Simulation summary

Nb₃V₅Ni [Imm2, orthorhombic] | PET-OMat-S (machine-learned potential) | bulk modulus: 175 GPa
Cd₃PbTe₄ [Pm3̄m, cubic] | PET-MAD-S 1.6 (machine-learned potential) | bulk modulus: 46 GPa
ZnAlPSe [R3m, rhombohedral] | WC | bulk modulus: 73 GPa
Ga₅Al₃N₆As₂ [Cm, monoclinic] | PET-OMat-S (machine-learned potential) | bulk modulus: 128 GPa
CdBe₃S₃Se [Pmm2, orthorhombic] | r2SCAN | bulk modulus: 83 GPa
RbKC2 [P-1] | PET-OMAD-S (machine-learned potential) | bulk modulus: 16 GPa
PtCo5Al6 [Cmmm] | r2SCAN (remark: doubtful) | bulk modulus: 183 GPa
Mg4Pd3Cu [Cmmm] | PET-MAD-S 1.6 (machine-learned potential) | bulk modulus: 85 GPa